According to LDA on r2SCAN+rVV10 geometries, a free-standing (011) film of 8 cation layers cut from monoclinic (P21/c) HfO2 (with 3 NH3 taken up on each face per 37 Å² cell) (remark: not checked against measurements; sensitive to the arrangement of H) has an absolute value of the vacuum-level discontinuity across the film of 0.16 eV. At the PBE0-D3(BJ)//ωB97X-D3(BJ) level, Cl⁻ production by DEA to gas-phase IrCl3 with IrCl2 as the neutral fragment (remark: not checked against measurements) shows a minimum energy thermochemically required for the reaction at 0 K of -0.95 eV. At the r2SCAN on HSE06 geometries level, Cu on Zn's site next to a vacancy of Zn in wurtzite ZnO (P63mc) (charge +1, spin 2, about C1 symmetry, nucleus: O with 3 Zn at 2.01 Å, 5.11 Å from the atom with the most spin) (remark: the ground state is unsure; sensitive to the k-mesh; in a test radical the isotropic part was over 25% off the all-electron value) shows a ¹⁷O Fermi contact term of -17.4 MHz and an axial component of the ¹⁷O hyperfine tensor, (A∥ − A_iso)/2 of -20.4 MHz. According to detailed balance with unit sticking on RPBE//rev-vdW-DF2, SiO/γ-TiAl(110) (Al-terminated) (remark: the same calculation in rev-vdW-DF2 missed its lab check on binding energies; some starts fell apart, so it may be short-lived) has a log10 of the desorption rate constant in s⁻¹ at 200 °C of -7.1, a log10 of the desorption rate constant in s⁻¹ at 300 °C of -3.0 and a log10 of the desorption rate constant in s⁻¹ at 400 °C of -0.2. At the r2SCAN level, a Ga atom (bonded to 4 O; 3.64 Å from the defect) at an O vacancy holding two H (charge 0; as two H on metals; the missing O was bonded to 1 Ga and 3 Zn; nearest metals Zn at 1.7 Å, Zn at 1.9 Å, Zn at 1.9 Å, Ga at 2.4 Å and In at 3.5 Å) in amorphous phase of In-Ga-Zn-O with 1:2:1 cation stoichiometry (remark: not checked against measurements; a learned potential made the glass; includes a lasting rearrangement of the glass; with the core hole its sign may differ) shows a Ga 1s binding energy shift in the initial-state approximation, relative to the Ga mean in the pristine film of 0.18 eV and an initial-state chemical shift of the Ga 1s XPS binding energy from the same atom's defect-free value of 0.01 eV. At the RPBE//r2SCAN+rVV10 level, the reaction Ge2H5* → GeH2* + GeH3* (decomposition of an adsorbed fragment; the group's GeH3 moves to a surface Si atom that is bonded to its site, and its Ge atom bonds to a surface Si atom that is bonded to its site) at neighbouring atoms of two dimers in one row (Si-Ge2H5 and Si-H) on clean Si(001)-(2×1) apart from the reaction site (surface supercell of 2.36 nm²) (remark: r2SCAN+rVV10 missed its lab check on barriers; a state with two lone dangling bonds may have a lower, spin-polarized form) shows a forward reaction barrier, Ea,fwd of 0.50 eV and an energy barrier of the reverse step of 0.33 eV. According to LDA, polar orthorhombic (Pca21) ZrO2 with Ti on 6.25% of the cation sites (stress-free, one quasi-random Zr30Ti2O64 cell, uniform polarization reversal with the polar and spacer layers swapping roles) (remark: not checked against measurements) has an energy of the switched state referenced to the as-built state, dopants staying on the same sites of 0.0 meV per formula unit and a half of the polarisation reversal 2P_s along the c-axis of 56.7 μC cm⁻². At the r2SCAN+rVV10 level, the etch step *MoO2 + *F → MoO2F(g) (the Mo is an adatom, and takes F from the terrace) on Mo(110) with 3.6×10¹⁴ F/cm² on its terrace (cell area 1.12 nm²) (remark: not checked against measurements) shows a reaction energy to the adsorbed products, before desorption of 0.83 eV and a ΔEr to the lowest-energy adsorbed product found of 0.16 eV. According to ωB97M-V/SMD//B3LYP-D4, the aqueous cleavage of the Si-H bond of Si-H at a corner of a ten-atom cage cut from silicon and capped with H, as on a (111) face (a cluster model of silicon) by OH⁻ (3 further explicit waters, etchant at 1 mol/L, associative path) (remark: this method missed its lab check) has an electronic energy change on forming the reactant complex from the isolated reactants of -24.3 kJ mol⁻¹, an electronic energy of the Si–O bond-forming first transition state with respect to the separated reactants of -8.1 kJ mol⁻¹, an electronic energy ΔE of the addition intermediate referenced to the free reactants of -44.4 kJ mol⁻¹, an electronic energy of the second transition state relative to the separated reactants (Si-H breaks and 2 H transfers) of 41.8 kJ/mol and a ΔE_elec of the product complex vs. separated reactants of -90.4 kJ mol⁻¹. At the PBEsol + Boltzmann transport with electron-phonon scattering level, rock-salt yttrium antimonide (remark: the same calculation in r2SCAN missed its lab check; without dispersion, so weakly bound layers or chains may lie too far apart) shows an intrinsic (phonon-limited) resistivity ρ at 295 K of 18.0 micro-ohm cm and a λ_mfp at 295 K, from ρλ/ρe-ph of 27.6 nm. According to PBEsol + transition-state theory with r2SCAN vibrations, Re vacancy in Re2Al (I4/mmm) (remark: the same calculation in r2SCAN missed its lab check on diffusion in compounds; the path's top is no true saddle, so the barrier is a little low) has a log₁₀ of the defect's own diffusivity parallel to c (cm²/s, not multiplied by defect concentration) at 300 °C of -32.8. According to r2SCAN+rVV10, Al-doped rutile TiO2 with 2 Al replacing Ti and 1 O vacancy per 8 formula units ((101) film, biaxial strain ε = -1%, minimum-energy configuration among those sampled, P1, ideal rutile coordinate system) (remark: not checked against measurements; undoped rutile TiO2 comes out much too soft; includes local shifts around the defects) has a mean Ti polar displacement along the a axis of 0.032 angstrom, a mean polar displacement Δ_Ti along b of 0.032 angstrom, a site-averaged Ti polar displacement δc of 0.042 angstrom and an ionic polarization calculated from formal charges of 11.2 μC cm⁻².